Computed values

At the r2SCAN+rVV10 level, C16H48Si8 (space group P-1) shows a mean Bader charge on silicon atoms of 1.44 e, a mean Bader charge on carbon atoms of -0.77 e and a mean Bader charge on hydrogen atoms of 0.02 e.

According to r2SCAN+U, Co3OF5 (space group P-1) has a mean Bader charge on cobalt atoms of 1.63 e, a mean Bader charge on oxygen atoms of -1.06 e and a mean Bader charge on fluorine atoms of -0.77 e.